DFT results

## non-crystalline SiO$_2$, reaction Si-O + HCl → Si-Cl + H-O of one molecule with one Si-O bond, at one 1.62 Å bond picked for a low transition state, with the attacked Si bonded to 4 O, and the leaving O to 2 Si at an angle of 128° to the bond
r2SCAN on r2SCAN+rVV10 geometries results
remark: barely checked against measurements; a learned potential made the glass; probably about 0.2 eV too low, to judge by coupled cluster on molecules; the highest of 2 saddles; a higher saddle may lie on the way
transition state energy E$_{TS}$ (referenced to the free gas and pristine glass): 0.96 eV
reaction barrier measured from the molecule's most stable state beside the bond: 1.03 eV